Computed values

Compound  Symmetry  Case  Functional  Remark  Result
Cd1 Mn1 Te2  #8  +1.5% uniaxial strain parallel to [100]  PBE  -  largest atomic spin magnetic moment 4.667 Bohr magnetons; strain energy per atom 0.977 meV per atom; uniaxial stress (tension positive) 0.579 GPa
Ni1 O6 Sr2 Te1  #87  -  PBE0  not the ground state  largest atomic spin magnetic moment 1.734 Bohr magnetons
Ba1 Fe2 O6 Ti1  #146  -  PBEsol  -  largest atomic spin magnetic moment 3.621 Bohr magnetons
Hf2NbTiO8  I-42m  -  WC  -  largest atomic spin magnetic moment 0.753 Bohr magnetons